First-principles data

Task: estimate the PBEsol result for a sheet of lead iodide (in-plane strain: +1%, biaxial).
Answer: ionization energy 6.37 eV

Task: estimate the r2SCAN result for BaMgAgGa (space group R3m, rhombohedral) (pressurized to 1.5 GPa).
Answer: calculated band gap 0.00 eV

Q: What does r2SCAN give for ScZrTaO6 (space group P-31c, trigonal)?
A: The elastic constant C13 is 112.7 GPa, the elastic constant C33 is 201.8 GPa, the elastic constant C44 is 95.06 GPa, the Poisson's ratio (Hill average) is 0.282, the longitudinal speed of sound in a polycrystal is 6.941 km/s and the transverse speed of sound in a polycrystal is 3.826 km/s.

Task: estimate the r2SCAN result for Sc5Sb4Se (space group I4/m) (on the lattice of Sc5As4Se).
Answer: density of states within about 0.2 eV of the Fermi level 0.224 states/eV per atom

Task: estimate the PBEsol result for HfFe2Al (space group Fm-3m, cubic) (under uniaxial strain of +1% in the [110] direction).
Answer: density 9.944 g/cm³, mean distance to the nearest neighbour 2.570 Å, shortest distance from Hf to its first shell of neighbours 2.573 Å, longest distance from Hf to its first shell of neighbours 2.590 Å and mean transverse strain -0.258 %

Q: What does HSE12 give for IrNiAg3Pt2 (space group Cm, monoclinic) (lattice parameters set to IrNiCu2Ag3 values)?
A: The net magnetic moment is 0.29 μB/atom.

In experiments on Na3P (hexagonal, P63/mmc), the density is 1.74 g/cm³ (calculated density).
Q: What does HSE06 give for sodium phosphide (space group Pm-3m, cubic)?
A: The density is 1.010 g/cm³, the mean distance to the nearest neighbour is 2.739 Å, the lattice constant a is 5.478 Å and the mean distance from the Na site to its 2 nearest neighbours is 2.739 Å.

Task: estimate the HSE06+D3 result for ε-tellurium tetraiodide.
Answer: volume 44.8 Å³/atom